Relaxed structures from a DFT study of Ti substituting for Sc at the coincidence interface of Al3Sc(111) with Si-terminated 3C-SiC(111)

They can include metastable forms and reference structures, such as a clean host or a free molecule. Learned potentials proposed many of the starting structures, and made any amorphous part.

A slab (Al72C52Sc23Si52Ti, net moment 1 μB), relaxed in r2SCAN with the first 42 atoms held:
200
Lattice="11.5584 0 0 -5.7792 10.0099 0 0 0 35.03" pbc="T T F"
Si 0.038 0.011 13.966
Si 3.166 0.738 13.956
Si 6.247 1.494 13.966
Si 9.35 2.297 14.007
Si 0.934 3.042 13.97
Si 4.047 3.822 13.999
Si 7.133 4.646 13.97
Si -1.353 5.386 13.966
Si 1.764 6.127 13.999
Si 4.901 6.952 13.999
Si -3.546 7.731 13.956
Si -0.467 8.432 13.956
Si 2.645 9.213 13.97
C 1.39 1.29 14.541
C 4.519 2.018 14.539
C -3.136 5.917 14.541
C -0.034 6.62 14.539
C 6.227 8.263 14.539
C -2.209 8.97 14.476
C 0.899 9.693 14.541
C 9.83 0.523 14.655
C 7.574 2.768 14.655
C -0.912 3.6 14.655
C 2.263 4.312 14.652
C 5.369 5.163 14.652
C 3.079 7.427 14.652
Al 4.756 1.57 16.538
Al -0.542 6.639 16.538
Al 6.497 8.692 16.538
Al 1.865 1.313 16.568
Al 10.68 1.352 16.554
Al 7.867 1.618 16.554
Al -2.055 3.921 16.554
Sc 6.381 3.928 16.563
Sc 0.688 4.052 16.563
Al -3.393 6.317 16.568
Sc 3.642 8.921 16.563
Al 0.681 9.271 16.568
Al 3.391 4.073 16.657
Al 5.011 6.259 16.657
Al 2.309 6.569 16.657
Sc -2.209 8.97 16.673
Si 3.124 0.758 6.498
Si 6.238 1.525 6.497
Si 9.356 2.296 6.505
Si 0.902 3.071 6.503
Si 4.009 3.841 6.5
Si 7.127 4.599 6.502
Si -1.321 5.377 6.502
Si 1.788 6.153 6.501
Si 4.908 6.91 6.5
Si -3.543 7.683 6.498
Si -0.434 8.456 6.501
Si 2.686 9.226 6.498
Si -5.762 9.995 6.501
C 9.798 0.501 7.078
C 1.346 1.277 7.076
C 4.457 2.045 7.072
C 7.576 2.803 7.077
C -0.875 3.586 7.081
C 2.233 4.359 7.08
C 5.351 5.114 7.079
C -3.101 5.888 7.077
C 0.011 6.665 7.079
C 3.132 7.429 7.076
C 6.238 8.199 7.076
C -2.213 8.973 7.071
C 0.904 9.736 7.072
Si 9.798 0.502 8.979
Si 1.347 1.278 8.979
Si 4.459 2.041 8.976
Si 7.572 2.804 8.979
Si -0.878 3.586 8.982
Si 2.235 4.358 8.982
Si 5.348 5.115 8.982
Si -3.103 5.889 8.979
Si 0.012 6.664 8.979
Si 3.133 7.429 8.98
Si 6.239 8.201 8.978
Si -2.21 8.972 8.972
Si 0.906 9.736 8.976
C 4.908 0.243 9.569
C 8.023 1.008 9.582
C -0.432 1.793 9.583
C 2.68 2.564 9.582
C 5.793 3.318 9.583
C 8.898 4.089 9.583
C 0.456 4.87 9.586
C 3.572 5.633 9.59
C 6.675 6.399 9.583
C -1.769 7.172 9.571
C 1.357 7.94 9.582
C 4.465 8.714 9.584
C -3.988 9.489 9.571
Si 4.91 0.235 11.463
Si 8.024 1.012 11.477
Si -0.434 1.792 11.477
Si 2.688 2.557 11.479
Si 5.795 3.309 11.479
Si 8.9 4.087 11.477
Si 0.447 4.87 11.481
Si 3.571 5.634 11.489
Si 6.677 6.408 11.479
Si -1.775 7.174 11.465
Si 1.348 7.937 11.479
Si 4.471 8.721 11.48
Si -3.982 9.493 11.464
C 0.017 0.01 12.07
C 3.135 0.768 12.054
C 6.256 1.513 12.07
C 9.35 2.297 12.102
C 0.894 3.084 12.084
C 4.023 3.842 12.098
C 7.117 4.591 12.084
C -1.341 5.368 12.07
C 1.793 6.138 12.099
C 4.896 6.921 12.099
C -3.556 7.689 12.055
C -0.425 8.444 12.054
C 2.701 9.226 12.084
Al 0.628 2.306 18.893
Sc 3.477 2.301 18.897
Al 6.431 2.309 18.888
Sc 9.351 2.297 18.925
Al 7.926 4.748 18.894
Al -0.739 4.822 18.886
Sc 6.506 7.219 18.896
Sc 0.731 7.383 18.896
Al 2.162 9.848 18.892
Al 5.023 9.773 18.887
Al 2.078 4.806 18.959
Al 5.037 4.754 18.959
Al -2.154 7.299 18.952
Al 3.601 7.342 18.959
Al -3.681 9.76 18.951
Al -0.785 9.853 18.951
Sc 0.667 0.625 21.25
Sc 6.467 0.646 21.25
Sc -2.194 5.623 21.25
Al 3.559 0.627 21.293
Al 9.355 0.623 21.285
Al -0.757 3.137 21.285
Al 2.107 3.134 21.281
Al 5.007 3.126 21.289
Al 7.902 3.132 21.285
Al 0.685 5.648 21.29
Sc 3.573 5.634 21.259
Al 6.471 5.614 21.28
Al -3.641 8.125 21.293
Al 5.03 8.129 21.291
Al -0.755 8.151 21.293
Al 2.142 8.154 21.281
Al 2.122 1.457 23.644
Al 5.02 1.463 23.643
Al 3.573 3.961 23.63
Al -3.642 6.467 23.644
Al -0.762 6.469 23.643
Al 2.126 6.474 23.631
Al 5.026 6.47 23.629
Al -5.093 8.972 23.642
Al 0.684 8.98 23.643
Al -0.764 1.463 23.653
Al 7.908 1.467 23.651
Al -2.201 3.964 23.652
Sc 0.687 3.967 23.657
Sc 6.463 3.968 23.657
Sc -2.204 8.971 23.667
Sc 3.574 8.97 23.657
Sc 3.575 2.298 25.97
Sc 9.354 2.298 26.006
Al 2.113 4.79 26.028
Al 5.039 4.79 26.028
Sc 0.686 7.303 25.97
Al 3.575 7.325 26.028
Sc 6.465 7.303 25.971
Al 0.688 2.327 26.054
Al 6.46 2.325 26.052
Al -0.733 4.79 26.051
Al 7.883 4.79 26.054
Al -2.204 7.327 26.057
Al -3.627 9.793 26.056
Al -0.779 9.794 26.056
Al 2.153 9.787 26.053
Al 4.998 9.789 26.052
Ti 3.576 5.635 28.118
Sc 0.683 0.632 28.341
Sc 6.47 0.632 28.341
Sc -2.203 5.63 28.341
Al 3.577 0.613 28.506
Al 9.356 0.574 28.512
Al -0.709 3.159 28.512
Al 2.148 3.202 28.491
Al 5.005 3.201 28.492
Al 7.863 3.161 28.51
Al 0.757 5.614 28.492
Al 6.4 5.616 28.495
Al -3.632 8.143 28.506
Al -0.772 8.148 28.502
Al 2.182 8.088 28.493
Al 4.969 8.09 28.49

A slab (Al72C52Sc23Si52Ti, net moment 1 μB), relaxed in r2SCAN with the first 42 atoms held:
200
Lattice="11.5584 0 0 -5.7792 10.0099 0 0 0 35.03" pbc="T T F"
Si 0.038 0.011 13.966
Si 3.166 0.738 13.956
Si 6.247 1.494 13.966
Si 9.35 2.297 14.007
Si 0.934 3.042 13.97
Si 4.047 3.822 13.999
Si 7.133 4.646 13.97
Si -1.353 5.386 13.966
Si 1.764 6.127 13.999
Si 4.901 6.952 13.999
Si -3.546 7.731 13.956
Si -0.467 8.432 13.956
Si 2.645 9.213 13.97
C 1.39 1.29 14.541
C 4.519 2.018 14.539
C -3.136 5.917 14.541
C -0.034 6.62 14.539
C 6.227 8.263 14.539
C -2.209 8.97 14.476
C 0.899 9.693 14.541
C 9.83 0.523 14.655
C 7.574 2.768 14.655
C -0.912 3.6 14.655
C 2.263 4.312 14.652
C 5.369 5.163 14.652
C 3.079 7.427 14.652
Al 4.756 1.57 16.538
Al -0.542 6.639 16.538
Al 6.497 8.692 16.538
Al 1.865 1.313 16.568
Al 10.68 1.352 16.554
Al 7.867 1.618 16.554
Al -2.055 3.921 16.554
Sc 6.381 3.928 16.563
Sc 0.688 4.052 16.563
Al -3.393 6.317 16.568
Sc 3.642 8.921 16.563
Al 0.681 9.271 16.568
Al 3.391 4.073 16.657
Al 5.011 6.259 16.657
Al 2.309 6.569 16.657
Sc -2.209 8.97 16.673
Si 3.124 0.758 6.499
Si 6.238 1.525 6.498
Si 9.356 2.296 6.506
Si 0.903 3.072 6.504
Si 4.009 3.842 6.502
Si 7.127 4.599 6.502
Si -1.321 5.377 6.503
Si 1.788 6.153 6.502
Si 4.908 6.91 6.501
Si -3.543 7.683 6.5
Si -0.434 8.456 6.502
Si 2.686 9.226 6.499
Si -5.762 9.995 6.502
C 9.798 0.502 7.079
C 1.347 1.277 7.077
C 4.457 2.045 7.073
C 7.576 2.803 7.078
C -0.875 3.586 7.082
C 2.233 4.359 7.081
C 5.352 5.115 7.08
C -3.101 5.888 7.078
C 0.012 6.665 7.08
C 3.132 7.429 7.077
C 6.239 8.199 7.077
C -2.212 8.973 7.072
C 0.904 9.736 7.073
Si 9.798 0.502 8.98
Si 1.347 1.278 8.979
Si 4.459 2.041 8.976
Si 7.573 2.804 8.979
Si -0.878 3.586 8.982
Si 2.235 4.358 8.983
Si 5.349 5.115 8.982
Si -3.103 5.889 8.98
Si 0.012 6.664 8.98
Si 3.133 7.429 8.981
Si 6.239 8.201 8.979
Si -2.21 8.972 8.973
Si 0.907 9.736 8.977
C 4.908 0.243 9.57
C 8.023 1.008 9.582
C -0.432 1.793 9.583
C 2.68 2.564 9.583
C 5.793 3.318 9.584
C 8.898 4.089 9.583
C 0.455 4.87 9.586
C 3.572 5.633 9.591
C 6.675 6.399 9.584
C -1.769 7.172 9.572
C 1.357 7.94 9.583
C 4.465 8.714 9.584
C -3.988 9.489 9.571
Si 4.91 0.235 11.464
Si 8.025 1.012 11.477
Si -0.434 1.792 11.477
Si 2.687 2.557 11.479
Si 5.795 3.31 11.48
Si 8.9 4.087 11.478
Si 0.447 4.87 11.481
Si 3.571 5.634 11.489
Si 6.677 6.408 11.48
Si -1.775 7.173 11.465
Si 1.348 7.937 11.479
Si 4.471 8.721 11.48
Si -3.982 9.493 11.465
C 0.017 0.01 12.071
C 3.135 0.768 12.054
C 6.256 1.513 12.07
C 9.35 2.297 12.103
C 0.894 3.084 12.084
C 4.023 3.842 12.098
C 7.117 4.591 12.084
C -1.341 5.368 12.071
C 1.793 6.138 12.099
C 4.896 6.921 12.099
C -3.556 7.69 12.055
C -0.425 8.444 12.054
C 2.701 9.226 12.084
Al 0.629 2.307 18.893
Sc 3.477 2.301 18.897
Al 6.432 2.311 18.89
Sc 9.351 2.298 18.924
Al 7.925 4.748 18.895
Al -0.738 4.821 18.887
Sc 6.507 7.219 18.896
Sc 0.732 7.384 18.894
Al 2.163 9.85 18.893
Al 5.023 9.773 18.887
Al 2.081 4.807 18.961
Al 5.036 4.755 18.962
Al -2.155 7.298 18.951
Al 3.603 7.34 18.96
Al -3.682 9.761 18.95
Al -0.785 9.855 18.951
Sc 0.67 0.624 21.252
Al 3.56 0.63 21.29
Sc 6.467 0.642 21.256
Al 9.356 0.625 21.279
Al -0.757 3.138 21.279
Al 2.109 3.135 21.279
Al 5.008 3.129 21.289
Al 7.901 3.134 21.28
Sc -2.19 5.627 21.255
Sc 3.571 5.636 21.274
Al 6.471 5.613 21.28
Al 0.687 5.652 21.286
Al -3.642 8.124 21.29
Al -0.751 8.15 21.288
Al 5.031 8.127 21.289
Al 2.141 8.153 21.278
Al -0.763 1.463 23.641
Al 2.125 1.46 23.644
Al 5.023 1.462 23.647
Al 7.906 1.464 23.643
Al -2.199 3.971 23.643
Sc 0.685 3.964 23.642
Al 3.573 3.969 23.647
Al -3.639 6.467 23.648
Al 5.019 6.467 23.646
Al -5.093 8.97 23.644
Sc 3.577 8.975 23.643
Sc 6.467 3.967 23.652
Al -0.743 6.479 23.654
Al 2.115 6.481 23.655
Sc -2.206 8.973 23.651
Al 0.685 8.961 23.655
Ti 0.686 7.304 25.861
Al 0.686 2.342 26.047
Sc 3.575 2.297 25.969
Al 6.465 2.318 26.04
Sc 9.356 2.299 25.971
Al -0.714 4.827 26.036
Al 2.087 4.826 26.038
Al 5.039 4.791 26.041
Al 7.893 4.791 26.043
Al -2.158 7.329 26.04
Al 3.531 7.331 26.037
Sc 6.467 7.304 25.971
Al -3.612 9.784 26.048
Al -0.758 9.756 26.041
Al 2.131 9.755 26.038
Al 4.985 9.786 26.044
Sc 0.687 0.631 28.33
Sc 6.467 0.634 28.331
Sc -2.204 5.634 28.33
Sc 3.58 5.635 28.329
Al 0.69 5.673 28.431
Al -0.724 8.121 28.429
Al 2.1 8.118 28.433
Al 3.587 0.587 28.475
Al 9.349 0.587 28.475
Al 5.034 3.14 28.489
Al 7.899 3.142 28.488
Al -0.724 3.162 28.473
Al 2.1 3.163 28.473
Al 6.469 5.624 28.491
Al -3.604 8.15 28.473
Al 4.979 8.153 28.472

A slab (Al72C52Sc23Si52Ti, net moment 1 μB), relaxed in r2SCAN with the first 42 atoms held:
200
Lattice="11.5584 0 0 -5.7792 10.0099 0 0 0 35.03" pbc="T T F"
Si 0.038 0.011 13.966
Si 3.166 0.738 13.956
Si 6.247 1.494 13.966
Si 9.35 2.297 14.007
Si 0.934 3.042 13.97
Si 4.047 3.822 13.999
Si 7.133 4.646 13.97
Si -1.353 5.386 13.966
Si 1.764 6.127 13.999
Si 4.901 6.952 13.999
Si -3.546 7.731 13.956
Si -0.467 8.432 13.956
Si 2.645 9.213 13.97
C 1.39 1.29 14.541
C 4.519 2.018 14.539
C -3.136 5.917 14.541
C -0.034 6.62 14.539
C 6.227 8.263 14.539
C -2.209 8.97 14.476
C 0.899 9.693 14.541
C 9.83 0.523 14.655
C 7.574 2.768 14.655
C -0.912 3.6 14.655
C 2.263 4.312 14.652
C 5.369 5.163 14.652
C 3.079 7.427 14.652
Al 4.756 1.57 16.538
Al -0.542 6.639 16.538
Al 6.497 8.692 16.538
Al 1.865 1.313 16.568
Al 10.68 1.352 16.554
Al 7.867 1.618 16.554
Al -2.055 3.921 16.554
Sc 6.381 3.928 16.563
Sc 0.688 4.052 16.563
Al -3.393 6.317 16.568
Sc 3.642 8.921 16.563
Al 0.681 9.271 16.568
Al 3.391 4.073 16.657
Al 5.011 6.259 16.657
Al 2.309 6.569 16.657
Sc -2.209 8.97 16.673
Ti 9.814 0.493 4.825
Si -5.742 9.991 6.44
Si 3.127 0.758 6.506
Si 6.252 1.525 6.508
Si 9.348 2.32 6.469
Si 0.891 3.052 6.507
Si 4.008 3.842 6.498
Si 7.125 4.603 6.506
Si -1.32 5.375 6.507
Si 1.787 6.145 6.506
Si 4.902 6.936 6.502
Si -3.546 7.684 6.508
Si -0.435 8.456 6.507
Si 2.669 9.207 6.463
C 9.784 0.505 7.11
C 1.358 1.269 7.085
C 4.465 2.045 7.066
C 7.569 2.817 7.087
C -0.873 3.591 7.088
C 2.227 4.348 7.072
C 5.346 5.127 7.066
C -3.101 5.888 7.077
C 0.01 6.663 7.078
C 3.122 7.418 7.085
C 6.245 8.2 7.087
C -2.212 8.971 7.073
C 0.896 9.733 7.077
Si 9.799 0.5 8.964
Si 1.348 1.274 8.982
Si 4.46 2.042 8.976
Si 7.573 2.806 8.982
Si -0.877 3.583 8.984
Si 2.233 4.354 8.981
Si 5.346 5.119 8.978
Si -3.103 5.888 8.982
Si 0.013 6.663 8.982
Si 3.13 7.429 8.983
Si 6.239 8.203 8.982
Si -2.211 8.973 8.976
Si 0.907 9.738 8.977
C 4.907 0.244 9.57
C 8.024 1.01 9.582
C -0.431 1.791 9.584
C 2.682 2.563 9.582
C 5.792 3.321 9.582
C 8.9 4.089 9.585
C 0.456 4.869 9.586
C 3.57 5.632 9.588
C 6.675 6.398 9.584
C -1.769 7.172 9.572
C 1.355 7.941 9.584
C 4.464 8.713 9.586
C -3.988 9.488 9.575
Si 4.91 0.236 11.464
Si 8.025 1.012 11.475
Si -0.433 1.791 11.476
Si 2.688 2.558 11.479
Si 5.794 3.311 11.479
Si 8.901 4.086 11.479
Si 0.448 4.87 11.481
Si 3.571 5.633 11.488
Si 6.676 6.406 11.48
Si -1.775 7.173 11.466
Si 1.348 7.938 11.48
Si 4.471 8.721 11.478
Si -3.983 9.493 11.467
C 0.017 0.01 12.072
C 3.135 0.768 12.055
C 6.256 1.514 12.07
C 9.35 2.297 12.103
C 0.894 3.084 12.084
C 4.023 3.842 12.099
C 7.117 4.59 12.085
C -1.341 5.369 12.071
C 1.793 6.139 12.099
C 4.896 6.92 12.099
C -3.556 7.689 12.056
C -0.426 8.445 12.055
C 2.701 9.227 12.085
Al 0.627 2.307 18.893
Sc 3.476 2.299 18.896
Al 6.431 2.309 18.888
Sc 9.351 2.297 18.924
Al 7.925 4.747 18.894
Al -0.738 4.821 18.887
Sc 6.508 7.219 18.896
Sc 0.731 7.385 18.896
Al 2.163 9.848 18.893
Al 5.023 9.772 18.888
Al 2.081 4.808 18.964
Al 5.034 4.756 18.964
Al -2.153 7.301 18.951
Al 3.601 7.339 18.964
Al -3.681 9.759 18.951
Al -0.787 9.853 18.951
Sc -2.194 5.626 21.25
Sc 0.67 0.623 21.25
Al 3.559 0.626 21.293
Sc 6.465 0.644 21.25
Al 9.355 0.621 21.281
Al -0.756 3.138 21.281
Al 2.106 3.135 21.282
Al 5.007 3.128 21.289
Al 7.9 3.133 21.281
Al 0.686 5.647 21.29
Sc 3.574 5.634 21.279
Al 6.47 5.613 21.281
Al -3.64 8.126 21.293
Al 5.028 8.128 21.291
Al -0.756 8.15 21.294
Al 2.143 8.153 21.282
Al -0.767 1.463 23.632
Al 2.12 1.46 23.645
Al 5.022 1.465 23.644
Al 7.911 1.469 23.631
Al -2.201 3.961 23.631
Al 3.573 3.961 23.649
Al -3.643 6.463 23.645
Al -0.76 6.465 23.643
Al 2.127 6.473 23.65
Al 5.024 6.469 23.649
Al -5.097 8.973 23.643
Al 0.687 8.98 23.644
Sc 0.689 3.966 23.657
Sc 6.463 3.969 23.657
Sc -2.205 8.971 23.678
Sc 3.573 8.968 23.658
Al 0.682 2.327 26.044
Sc 3.576 2.282 25.955
Al 6.467 2.327 26.041
Sc 9.354 2.298 25.983
Al -0.737 4.783 26.04
Al 7.886 4.784 26.043
Sc 0.672 7.31 25.956
Sc 6.478 7.311 25.956
Al 2.156 9.793 26.044
Al 4.993 9.795 26.041
Al 2.16 4.816 26.133
Al 4.992 4.817 26.133
Al -2.204 7.33 26.064
Al 3.573 7.271 26.135
Al -3.627 9.792 26.063
Al -0.784 9.792 26.065
Sc 0.676 0.634 28.345
Sc 6.472 0.636 28.347
Sc -2.203 5.625 28.345
Al 2.069 3.14 28.375
Al 5.08 3.142 28.371
Al 0.665 5.573 28.372
Al 6.49 5.58 28.372
Al 2.167 8.187 28.373
Al 4.981 8.186 28.373
Al 9.354 0.603 28.528
Al -0.736 3.144 28.528
Al 7.886 3.148 28.527
Al 3.574 0.642 28.554
Al -3.658 8.13 28.552
Al -0.749 8.133 28.555

A slab (Al72C52Sc23Si52Ti, net moment 1 μB), relaxed in r2SCAN with the first 42 atoms held:
200
Lattice="11.5584 0 0 -5.7792 10.0099 0 0 0 35.03" pbc="T T F"
Si 0.038 0.011 13.966
Si 3.166 0.738 13.956
Si 6.247 1.494 13.966
Si 9.35 2.297 14.007
Si 0.934 3.042 13.97
Si 4.047 3.822 13.999
Si 7.133 4.646 13.97
Si -1.353 5.386 13.966
Si 1.764 6.127 13.999
Si 4.901 6.952 13.999
Si -3.546 7.731 13.956
Si -0.467 8.432 13.956
Si 2.645 9.213 13.97
C 1.39 1.29 14.541
C 4.519 2.018 14.539
C -3.136 5.917 14.541
C -0.034 6.62 14.539
C 6.227 8.263 14.539
C -2.209 8.97 14.476
C 0.899 9.693 14.541
C 9.83 0.523 14.655
C 7.574 2.768 14.655
C -0.912 3.6 14.655
C 2.263 4.312 14.652
C 5.369 5.163 14.652
C 3.079 7.427 14.652
Al 4.756 1.57 16.538
Al -0.542 6.639 16.538
Al 6.497 8.692 16.538
Al 1.865 1.313 16.568
Al 10.68 1.352 16.554
Al 7.867 1.618 16.554
Al -2.055 3.921 16.554
Sc 6.381 3.928 16.563
Sc 0.688 4.052 16.563
Al -3.393 6.317 16.568
Sc 3.642 8.921 16.563
Al 0.681 9.271 16.568
Al 3.391 4.073 16.657
Al 5.011 6.259 16.657
Al 2.309 6.569 16.657
Sc -2.209 8.97 16.673
Ti -0.423 1.794 4.73
Si 3.108 0.765 6.525
Si 6.237 1.523 6.49
Si 9.357 2.292 6.464
Si 0.9 3.071 6.464
Si 4.014 3.842 6.493
Si 7.131 4.599 6.492
Si -1.314 5.356 6.527
Si 1.788 6.154 6.491
Si 4.907 6.913 6.49
Si -3.541 7.684 6.49
Si -0.434 8.456 6.501
Si 2.695 9.241 6.527
Si -5.767 10.005 6.461
C 9.787 0.492 7.128
C 1.357 1.274 7.123
C 4.458 2.045 7.068
C 7.575 2.803 7.058
C -0.878 3.591 7.128
C 2.236 4.357 7.055
C 5.354 5.117 7.069
C -3.099 5.888 7.068
C 0.011 6.663 7.073
C 3.131 7.43 7.069
C 6.238 8.203 7.051
C -2.212 8.974 7.067
C 0.902 9.737 7.071
Si 9.799 0.502 8.997
Si 1.345 1.277 8.994
Si 4.457 2.043 8.975
Si 7.576 2.804 8.972
Si -0.877 3.582 8.998
Si 2.233 4.353 8.972
Si 5.349 5.116 8.974
Si -3.102 5.887 8.976
Si 0.014 6.661 8.979
Si 3.134 7.43 8.978
Si 6.238 8.206 8.967
Si -2.212 8.973 8.972
Si 0.907 9.739 8.978
C 4.907 0.244 9.568
C 8.021 1.012 9.588
C -0.432 1.792 9.602
C 2.68 2.566 9.586
C 5.795 3.319 9.576
C 8.896 4.089 9.586
C 0.459 4.87 9.589
C 3.571 5.631 9.581
C 6.675 6.402 9.574
C -1.768 7.171 9.568
C 1.358 7.94 9.58
C 4.467 8.711 9.587
C -3.99 9.485 9.574
Si 4.909 0.236 11.464
Si 8.022 1.014 11.479
Si -0.434 1.792 11.486
Si 2.688 2.56 11.48
Si 5.795 3.31 11.476
Si 8.898 4.087 11.479
Si 0.45 4.871 11.482
Si 3.571 5.633 11.485
Si 6.676 6.409 11.475
Si -1.775 7.173 11.464
Si 1.349 7.937 11.478
Si 4.473 8.718 11.481
Si -3.983 9.49 11.466
C 0.017 0.008 12.074
C 3.134 0.768 12.054
C 6.254 1.514 12.071
C 9.348 2.298 12.106
C 0.895 3.085 12.087
C 4.024 3.843 12.098
C 7.116 4.592 12.083
C -1.341 5.368 12.07
C 1.795 6.139 12.099
C 4.897 6.919 12.098
C -3.556 7.688 12.055
C -0.426 8.444 12.053
C 2.701 9.227 12.084
Al 0.627 2.307 18.893
Sc 3.476 2.299 18.897
Al 6.431 2.309 18.888
Sc 9.351 2.297 18.924
Al 7.925 4.747 18.894
Al -0.738 4.821 18.887
Sc 6.507 7.219 18.896
Sc 0.731 7.385 18.896
Al 2.163 9.848 18.893
Al 5.023 9.772 18.888
Al 2.081 4.808 18.964
Al 5.034 4.756 18.964
Al -2.153 7.301 18.951
Al 3.601 7.339 18.964
Al -3.681 9.759 18.951
Al -0.787 9.853 18.951
Sc -2.194 5.626 21.25
Sc 0.67 0.623 21.25
Al 3.559 0.626 21.294
Sc 6.464 0.644 21.25
Al 9.355 0.621 21.281
Al -0.756 3.138 21.281
Al 2.106 3.135 21.282
Al 5.007 3.128 21.289
Al 7.9 3.133 21.281
Al 0.686 5.647 21.29
Sc 3.574 5.634 21.279
Al 6.47 5.613 21.281
Al -3.64 8.126 21.293
Al 5.028 8.128 21.291
Al -0.756 8.15 21.294
Al 2.143 8.153 21.282
Al -0.767 1.463 23.632
Al 2.12 1.46 23.645
Al 5.022 1.465 23.644
Al 7.911 1.469 23.631
Al -2.201 3.961 23.631
Al 3.573 3.962 23.649
Al -3.643 6.463 23.646
Al -0.76 6.465 23.643
Al 2.127 6.473 23.65
Al 5.024 6.469 23.649
Al -5.097 8.973 23.644
Al 0.686 8.98 23.644
Sc 0.689 3.966 23.658
Sc 6.463 3.969 23.657
Sc -2.205 8.971 23.678
Sc 3.573 8.968 23.658
Al 0.682 2.327 26.044
Sc 3.576 2.282 25.955
Al 6.467 2.327 26.041
Sc 9.354 2.298 25.983
Al -0.737 4.783 26.04
Al 7.886 4.784 26.043
Sc 0.672 7.31 25.956
Sc 6.478 7.311 25.956
Al 2.156 9.793 26.044
Al 4.993 9.795 26.041
Al 2.16 4.816 26.133
Al 4.992 4.817 26.132
Al -2.204 7.33 26.064
Al 3.573 7.271 26.134
Al -3.627 9.792 26.063
Al -0.784 9.792 26.065
Sc 0.676 0.634 28.346
Sc 6.472 0.636 28.347
Sc -2.203 5.625 28.345
Al 2.069 3.14 28.375
Al 5.08 3.142 28.371
Al 0.665 5.573 28.372
Al 6.49 5.58 28.372
Al 2.167 8.187 28.373
Al 4.981 8.186 28.373
Al 9.354 0.603 28.529
Al -0.735 3.144 28.528
Al 7.886 3.148 28.527
Al 3.574 0.642 28.554
Al -3.658 8.13 28.552
Al -0.749 8.133 28.555
